AM05 run on Co4GaAl2Sn intermetallic (space group Pmmm) (remark: doubtful: it includes the strain energy of another functional's geometry) finished: energy of mixing from Co4GaAl3 and Co4GaSn3 in the Pmmm structure = 26.37 meV/atom
DFT (LDA) run on Co4GaAlSn2 intermetallic (space group Pmmm) (remark: doubtful: it includes the strain energy of another functional's geometry) finished: energy of mixing from Co4GaAl3 and Co4GaSn3 in the Pmmm structure = 31.09 meV/atom